Relaxed structures from a DFT study of interstitial Zn at the Ga core of the Lomer edge dislocation in GaP (F-43m)

They can include metastable forms and reference structures, such as a clean host or a free molecule. Learned potentials proposed many of the starting structures, and made any amorphous part.

The defect in the dipole's cell (Ga280P280Zn, charge -2), relaxed in r2SCAN:
561
Lattice="19.1433 -19.3605 -1.9294 19.1434 19.3605 1.9258 0 0 15.4207" pbc="T T T"
Ga 19.125 -17.294 -0.003
P 21.121 -15.905 -0.004
P 17.349 -15.837 -0.002
Ga 19.657 -11.753 -0.003
Ga 23.479 -11.799 -0.004
Ga 15.904 -11.663 -0.003
Ga 12.141 -11.507 -0.002
P 25.474 -10.455 -0.004
P 21.591 -10.372 -0.003
P 14.071 -10.254 -0.002
P 17.816 -10.326 -0.003
P 10.204 -10.248 -0.002
Ga 8.293 -6.405 -0.002
Ga 12.122 -6.408 -0.004
Ga 15.882 -6.305 -0.003
Ga 19.612 -6.219 -0.004
Ga 23.469 -6.199 -0.004
Ga 27.392 -6.146 -0.004
Ga 31.309 -6.149 -0.004
P 10.208 -5.152 -0.006
P 6.464 -5.004 0
P 13.961 -5.021 -0.004
P 17.676 -4.845 -0.005
P 21.485 -4.823 -0.004
P 25.375 -4.774 -0.003
P 33.328 -4.775 -0.005
P 29.352 -4.695 -0.004
Ga 8.999 -1.158 -0.005
Ga 11.47 -1.227 -0.042
Ga 5.304 -0.779 -0.005
Ga 15.174 -0.845 -0.046
Ga 1.444 -0.706 -0.003
Ga 18.983 -0.712 -0.005
Ga 22.865 -0.665 -0.004
Ga 35.843 -0.663 -0.006
Ga 26.784 -0.586 -0.004
Ga 31.916 -0.585 -0.004
P 18.764 -18.642 1.925
Ga 17.584 -14.487 1.925
Ga 21.37 -14.544 1.926
P 23.372 -13.184 1.931
P 19.536 -13.112 1.927
P 15.827 -12.984 1.925
Ga 10.206 -8.958 1.926
Ga 14.067 -8.962 1.925
Ga 17.827 -8.988 1.925
Ga 21.607 -8.986 1.926
Ga 25.48 -9.026 1.925
P 8.272 -7.694 1.926
P 12.14 -7.695 1.925
P 15.948 -7.619 1.925
P 19.696 -7.586 1.925
P 23.537 -7.604 1.925
P 27.412 -7.584 1.923
Ga 10.213 -3.881 1.925
Ga 6.583 -3.688 1.925
Ga 13.86 -3.713 1.925
Ga 17.496 -3.489 1.925
Ga 21.314 -3.446 1.925
Ga 25.255 -3.37 1.926
Ga 33.45 -3.37 1.923
Ga 29.351 -3.255 1.928
P 8.475 -2.406 1.925
P 11.972 -2.431 1.926
P 4.911 -2.117 1.926
P 15.532 -2.142 1.925
P 19.31 -2.064 1.924
P 23.172 -2.032 1.925
P 35.536 -2.03 1.922
P 27.175 -1.927 1.924
P 31.529 -1.926 1.924
Ga 10.675 0.715 1.925
Zn 13.26 1.55 1.925
Ga 7.664 1.931 1.926
Ga 3.8 2.024 1.927
Ga 16.628 2.032 1.925
Ga 20.442 2.063 1.925
Ga 24.175 2.13 1.923
Ga 34.528 2.129 1.923
Ga 27.702 2.561 1.924
Ga 30.997 2.56 1.921
P 9.828 3.141 1.927
P 5.834 3.38 1.926
P 14.59 3.382 1.925
P 18.451 3.454 1.925
P 22.211 3.526 1.925
P 25.766 3.776 1.924
P 32.934 3.774 1.923
P 29.35 4.115 1.923
Ga 8.247 7.426 1.926
Ga 12.136 7.397 1.925
Ga 16.065 7.554 1.926
Ga 19.893 7.61 1.924
Ga 23.647 7.699 1.925
Ga 27.41 7.854 1.924
P 10.201 8.867 1.926
P 14.061 8.884 1.926
P 17.956 8.987 1.924
P 21.736 9.039 1.925
P 25.48 9.108 1.925
Ga 23.686 13.069 1.926
Ga 16.088 13.157 1.925
Ga 19.954 13.151 1.925
P 18.075 14.538 1.925
P 21.894 14.531 1.925
P 7.394 0.532 3.843
P 30.466 1.289 3.85
P 12.147 5.939 3.844
Ga 19.151 -17.293 3.852
P 21.169 -15.913 3.852
P 17.368 -15.838 3.852
Ga 19.657 -11.752 3.854
Ga 23.479 -11.794 3.859
Ga 15.904 -11.663 3.853
Ga 12.141 -11.507 3.853
P 21.59 -10.37 3.856
P 25.47 -10.445 3.861
P 14.071 -10.254 3.853
P 17.816 -10.326 3.853
P 10.204 -10.248 3.853
Ga 8.293 -6.405 3.853
Ga 12.122 -6.407 3.854
Ga 15.882 -6.305 3.853
Ga 19.612 -6.218 3.853
Ga 23.47 -6.2 3.853
Ga 27.393 -6.151 3.853
Ga 31.31 -6.154 3.851
P 10.208 -5.152 3.857
P 6.464 -5.004 3.85
P 13.961 -5.02 3.854
P 17.676 -4.845 3.854
P 21.486 -4.823 3.853
P 25.376 -4.775 3.853
P 33.328 -4.776 3.85
P 29.353 -4.705 3.852
Ga 9 -1.159 3.855
Ga 11.471 -1.227 3.894
Ga 5.304 -0.778 3.857
Ga 15.174 -0.845 3.896
Ga 1.444 -0.707 3.856
Ga 18.982 -0.711 3.854
Ga 22.865 -0.665 3.854
Ga 35.843 -0.664 3.851
Ga 26.788 -0.583 3.851
Ga 31.914 -0.583 3.851
P 13.104 0.429 3.928
P 3.493 0.671 3.857
P 16.937 0.661 3.852
P 20.803 0.716 3.855
P 24.666 0.809 3.853
P 34.039 0.808 3.852
P 28.233 1.29 3.853
Ga 10.11 4.493 3.876
Ga 6.108 4.736 3.866
Ga 14.28 4.713 3.854
Ga 18.173 4.816 3.854
Ga 21.964 4.875 3.851
Ga 25.658 5.093 3.852
Ga 33.036 5.092 3.851
Ga 29.347 5.356 3.852
P 8.191 6.012 3.877
P 16.16 6.169 3.861
P 20.01 6.25 3.853
P 23.722 6.378 3.853
P 27.418 6.574 3.852
P 31.276 6.574 3.852
Ga 10.204 10.315 3.853
Ga 14.067 10.319 3.851
Ga 17.949 10.376 3.852
Ga 21.731 10.379 3.852
Ga 25.488 10.401 3.852
P 16.014 11.749 3.852
P 12.142 11.772 3.852
P 19.862 11.781 3.852
P 23.612 11.75 3.852
Ga 18.251 15.916 3.853
Ga 22.082 15.89 3.852
P 20.258 17.303 3.852
P 18.772 -18.639 5.78
Ga 17.591 -14.488 5.78
Ga 21.388 -14.546 5.779
P 23.399 -13.2 5.779
P 19.547 -13.118 5.78
P 15.832 -12.986 5.779
Ga 10.205 -8.959 5.781
Ga 14.067 -8.963 5.781
Ga 17.828 -8.988 5.781
Ga 21.608 -8.984 5.783
Ga 25.479 -9.023 5.787
P 8.27 -7.696 5.78
P 12.14 -7.698 5.781
P 15.948 -7.62 5.781
P 19.696 -7.585 5.782
P 23.536 -7.601 5.784
P 27.414 -7.584 5.781
Ga 10.2 -3.881 5.79
Ga 6.576 -3.696 5.779
Ga 13.862 -3.726 5.791
Ga 17.507 -3.503 5.793
Ga 21.314 -3.445 5.78
Ga 25.256 -3.369 5.78
Ga 33.449 -3.37 5.777
Ga 29.352 -3.254 5.775
P 11.974 -2.456 5.825
P 8.457 -2.408 5.786
P 15.544 -2.165 5.813
P 4.907 -2.119 5.782
P 19.31 -2.064 5.782
P 23.172 -2.031 5.782
P 35.535 -2.03 5.778
P 27.176 -1.926 5.779
P 31.529 -1.926 5.779
Ga 7.847 1.841 5.778
Ga 12.603 1.819 5.783
Ga 3.868 2.021 5.782
Ga 16.553 2.011 5.777
Ga 20.407 2.065 5.78
Ga 24.158 2.132 5.779
Ga 34.539 2.131 5.779
Ga 27.697 2.56 5.782
Ga 30.999 2.56 5.779
P 10.197 2.98 5.769
P 5.974 3.335 5.782
P 14.446 3.331 5.78
P 18.388 3.446 5.78
P 22.186 3.525 5.778
P 25.757 3.774 5.779
P 32.939 3.773 5.778
P 29.348 4.112 5.779
Ga 8.239 7.44 5.796
Ga 12.138 7.396 5.77
Ga 16.07 7.561 5.782
Ga 19.894 7.611 5.781
Ga 23.647 7.699 5.78
Ga 27.411 7.855 5.779
P 10.201 8.869 5.781
P 14.061 8.887 5.779
P 17.959 8.991 5.783
P 21.737 9.04 5.78
P 25.481 9.108 5.779
Ga 23.686 13.069 5.777
Ga 16.088 13.156 5.78
Ga 19.954 13.151 5.78
P 18.074 14.538 5.78
P 21.894 14.531 5.78
Ga 19.156 -17.292 7.707
P 21.175 -15.913 7.706
P 17.371 -15.838 7.708
Ga 19.664 -11.756 7.707
Ga 23.492 -11.805 7.706
Ga 15.907 -11.665 7.707
Ga 12.141 -11.508 7.707
P 25.488 -10.465 7.706
P 21.601 -10.378 7.706
P 14.073 -10.257 7.707
P 17.821 -10.33 7.706
P 10.204 -10.25 7.707
Ga 8.286 -6.411 7.711
Ga 12.119 -6.41 7.71
Ga 15.884 -6.312 7.712
Ga 19.614 -6.221 7.712
Ga 23.467 -6.194 7.707
Ga 27.395 -6.145 7.707
Ga 31.309 -6.148 7.706
P 10.201 -5.162 7.713
P 6.458 -5.009 7.707
P 13.964 -5.031 7.716
P 17.677 -4.852 7.718
P 21.483 -4.82 7.708
P 25.375 -4.772 7.708
P 33.328 -4.774 7.706
P 29.353 -4.694 7.706
Ga 9 -1.171 7.716
Ga 11.422 -1.179 7.723
Ga 5.314 -0.779 7.709
Ga 15.111 -0.791 7.712
Ga 1.452 -0.704 7.71
Ga 18.967 -0.709 7.707
Ga 22.856 -0.663 7.708
Ga 35.847 -0.661 7.705
Ga 26.779 -0.585 7.707
Ga 31.918 -0.584 7.707
P 7.418 0.523 7.707
P 13.001 0.513 7.718
P 3.509 0.674 7.71
P 16.91 0.67 7.708
P 20.787 0.719 7.708
P 24.656 0.814 7.707
P 34.045 0.812 7.706
P 28.231 1.287 7.709
P 30.465 1.286 7.705
Ga 10.202 4.444 7.702
Ga 6.145 4.72 7.709
Ga 14.267 4.715 7.707
Ga 18.167 4.814 7.707
Ga 21.961 4.874 7.707
Ga 25.656 5.093 7.707
Ga 33.039 5.091 7.706
Ga 29.348 5.356 7.706
P 8.242 5.968 7.707
P 12.165 5.958 7.705
P 16.156 6.159 7.707
P 20.006 6.246 7.707
P 23.72 6.376 7.707
P 27.417 6.573 7.706
P 31.278 6.572 7.706
Ga 10.207 10.315 7.709
Ga 14.067 10.319 7.708
Ga 17.949 10.378 7.709
Ga 21.731 10.38 7.707
Ga 25.487 10.4 7.706
P 16.013 11.75 7.708
P 12.144 11.773 7.71
P 19.862 11.783 7.708
P 23.612 11.751 7.705
Ga 18.25 15.916 7.708
Ga 22.079 15.888 7.708
P 20.257 17.302 7.709
P 18.772 -18.639 9.634
Ga 17.593 -14.487 9.635
Ga 21.388 -14.546 9.634
P 23.399 -13.199 9.633
P 19.548 -13.117 9.635
P 15.832 -12.986 9.635
Ga 10.203 -8.962 9.635
Ga 14.066 -8.966 9.635
Ga 17.831 -8.995 9.634
Ga 21.612 -8.989 9.632
Ga 25.48 -9.023 9.626
P 8.266 -7.702 9.636
P 12.138 -7.702 9.635
P 15.951 -7.63 9.635
P 19.701 -7.593 9.634
P 23.537 -7.603 9.63
P 27.415 -7.584 9.632
Ga 10.204 -3.876 9.636
Ga 6.573 -3.702 9.636
Ga 13.847 -3.713 9.636
Ga 17.486 -3.481 9.635
Ga 21.308 -3.444 9.635
Ga 25.253 -3.368 9.636
Ga 33.45 -3.369 9.634
Ga 29.351 -3.254 9.639
P 8.452 -2.419 9.636
P 11.966 -2.431 9.636
P 4.911 -2.119 9.637
P 15.51 -2.132 9.635
P 19.301 -2.06 9.635
P 23.166 -2.03 9.636
P 35.537 -2.029 9.633
P 27.173 -1.925 9.635
P 31.529 -1.925 9.635
Ga 7.853 1.84 9.636
Ga 12.561 1.835 9.636
Ga 3.876 2.022 9.637
Ga 16.539 2.018 9.635
Ga 20.401 2.067 9.635
Ga 24.156 2.133 9.634
Ga 34.541 2.132 9.633
Ga 27.696 2.561 9.635
Ga 30.999 2.56 9.631
P 10.203 2.982 9.636
P 5.982 3.336 9.636
P 14.43 3.332 9.636
P 18.381 3.447 9.636
P 22.182 3.525 9.636
P 25.756 3.775 9.635
P 32.94 3.772 9.633
P 29.348 4.113 9.634
Ga 8.266 7.409 9.636
Ga 12.143 7.403 9.636
Ga 16.066 7.553 9.636
Ga 19.892 7.61 9.634
Ga 23.645 7.698 9.634
Ga 27.41 7.853 9.634
P 10.206 8.867 9.636
P 14.066 8.887 9.636
P 17.955 8.987 9.634
P 21.736 9.039 9.634
P 25.479 9.106 9.633
Ga 23.682 13.066 9.634
Ga 16.087 13.156 9.636
Ga 19.953 13.152 9.635
P 18.073 14.538 9.636
P 21.893 14.53 9.635
Ga 11.422 -1.18 11.549
Ga 19.151 -17.293 11.562
P 21.169 -15.913 11.561
P 17.368 -15.838 11.562
Ga 19.658 -11.754 11.562
Ga 23.48 -11.796 11.555
Ga 15.904 -11.665 11.562
Ga 12.141 -11.507 11.563
P 21.592 -10.372 11.56
P 25.47 -10.446 11.551
P 14.071 -10.256 11.563
P 17.817 -10.328 11.563
P 10.204 -10.249 11.564
Ga 8.286 -6.412 11.561
Ga 12.119 -6.411 11.561
Ga 15.884 -6.313 11.558
Ga 19.616 -6.223 11.557
Ga 23.47 -6.2 11.56
Ga 27.393 -6.151 11.561
Ga 31.309 -6.154 11.562
P 10.201 -5.162 11.558
P 6.458 -5.01 11.565
P 13.964 -5.032 11.555
P 17.679 -4.853 11.552
P 21.486 -4.824 11.561
P 25.376 -4.775 11.562
P 33.327 -4.776 11.56
P 29.352 -4.705 11.563
Ga 9 -1.171 11.556
Ga 5.314 -0.779 11.564
Ga 15.111 -0.791 11.559
Ga 1.452 -0.705 11.564
Ga 18.967 -0.71 11.563
Ga 22.857 -0.663 11.563
Ga 35.846 -0.662 11.56
Ga 26.783 -0.582 11.561
Ga 31.916 -0.582 11.561
P 7.418 0.523 11.565
P 13.002 0.513 11.553
P 3.508 0.674 11.564
P 16.91 0.669 11.562
P 20.786 0.719 11.563
P 24.657 0.812 11.562
P 34.044 0.811 11.561
P 28.231 1.291 11.563
P 30.465 1.29 11.56
Ga 10.202 4.444 11.57
Ga 6.145 4.72 11.564
Ga 14.267 4.716 11.564
Ga 18.167 4.814 11.564
Ga 21.959 4.876 11.562
Ga 25.655 5.093 11.562
Ga 33.039 5.091 11.561
Ga 29.347 5.356 11.562
P 8.242 5.968 11.566
P 12.164 5.958 11.566
P 16.155 6.16 11.564
P 20.005 6.248 11.562
P 23.719 6.377 11.562
P 27.417 6.574 11.562
P 31.278 6.572 11.561
Ga 10.208 10.315 11.563
Ga 14.067 10.319 11.565
Ga 17.949 10.377 11.561
Ga 21.73 10.379 11.562
Ga 25.483 10.396 11.561
P 16.013 11.749 11.563
P 23.61 11.749 11.562
P 12.144 11.774 11.562
P 19.861 11.782 11.562
Ga 18.251 15.916 11.563
Ga 22.081 15.889 11.563
P 20.259 17.304 11.563
P 11.974 -2.456 13.447
P 18.764 -18.642 13.488
Ga 17.583 -14.488 13.491
Ga 21.371 -14.544 13.487
P 23.373 -13.185 13.483
P 19.535 -13.114 13.489
P 15.827 -12.985 13.49
Ga 10.204 -8.959 13.491
Ga 14.067 -8.963 13.49
Ga 17.827 -8.989 13.49
Ga 21.607 -8.986 13.489
Ga 25.48 -9.027 13.488
P 8.27 -7.696 13.492
P 12.14 -7.698 13.491
P 15.948 -7.621 13.49
P 19.696 -7.586 13.489
P 23.537 -7.604 13.489
P 27.412 -7.585 13.49
Ga 10.2 -3.881 13.481
Ga 6.576 -3.696 13.492
Ga 13.862 -3.726 13.48
Ga 17.508 -3.503 13.476
Ga 21.315 -3.447 13.488
Ga 25.256 -3.37 13.489
Ga 33.449 -3.37 13.487
Ga 29.351 -3.255 13.485
P 8.457 -2.408 13.485
P 15.544 -2.165 13.458
P 4.907 -2.12 13.49
P 19.31 -2.065 13.488
P 23.172 -2.032 13.489
P 35.535 -2.03 13.487
P 27.175 -1.926 13.488
P 31.529 -1.926 13.488
Ga 7.847 1.841 13.494
Ga 12.603 1.818 13.488
Ga 3.868 2.021 13.492
Ga 16.552 2.011 13.493
Ga 20.407 2.066 13.492
Ga 24.159 2.132 13.49
Ga 34.539 2.131 13.489
Ga 27.697 2.561 13.492
Ga 30.999 2.56 13.488
P 10.197 2.979 13.503
P 5.974 3.335 13.491
P 14.446 3.331 13.491
P 18.388 3.446 13.491
P 22.186 3.525 13.489
P 25.757 3.775 13.49
P 32.939 3.773 13.488
P 29.348 4.113 13.49
Ga 8.24 7.439 13.477
Ga 12.138 7.396 13.502
Ga 16.07 7.561 13.489
Ga 19.894 7.612 13.489
Ga 23.646 7.699 13.49
Ga 27.41 7.854 13.489
P 10.202 8.869 13.491
P 14.061 8.886 13.494
P 17.959 8.991 13.488
P 21.737 9.041 13.49
P 25.479 9.107 13.491
Ga 19.952 13.15 13.49
Ga 23.682 13.065 13.491
Ga 16.087 13.156 13.491
P 18.074 14.538 13.49
P 21.892 14.529 13.489
P 13.103 0.429 15.343
P 7.393 0.532 15.429
P 3.493 0.671 15.418
P 16.937 0.662 15.417
P 20.804 0.716 15.416
P 24.664 0.812 15.415
P 34.041 0.81 15.415
P 28.233 1.287 15.418
P 30.466 1.287 15.415
Ga 10.11 4.491 15.396
Ga 6.108 4.736 15.407
Ga 14.28 4.712 15.417
Ga 18.173 4.816 15.418
Ga 21.966 4.874 15.418
Ga 25.658 5.093 15.417
Ga 33.036 5.091 15.416
Ga 29.347 5.357 15.416
P 12.148 5.939 15.428
P 8.191 6.012 15.396
P 16.16 6.169 15.411
P 20.011 6.248 15.416
P 23.722 6.378 15.418
P 27.418 6.575 15.417
P 31.276 6.574 15.417
Ga 10.204 10.314 15.419
Ga 14.067 10.319 15.421
Ga 17.948 10.376 15.418
Ga 21.731 10.379 15.419
Ga 25.486 10.4 15.418
P 16.013 11.75 15.419
P 12.142 11.772 15.42
P 19.861 11.781 15.418
P 23.611 11.75 15.419
Ga 18.25 15.916 15.417
Ga 22.079 15.888 15.416
P 20.257 17.302 15.417
